| compound | space group | functional | mixing energy relative to MgZr3Ru4 and MgZr3Co4 in the R-3m structure [meV/atom] |
|---|---|---|---|
| MgZr3Co3Ru | No. 8 | MACE-MPA-0 (machine-learned potential) | 1.72 |